First-principles data

Sr2CoCrO8 (P-1) was studied in r²SCAN, where its volume equals 14.2 Å^3/atom.

TiSnMoO7 (P21/c) was studied in r2SCAN+rVV10, where its volume equals 11.5 Å^3/atom.

Within HSE, Ba3Mg2Cu2P4 (P-3m1) is found to have a formation energy of -0.96 eV per atom.

Within r2SCAN+rVV10, Li7CaBi (P3m1) is found to have a volume of 22.1 Å^3/atom.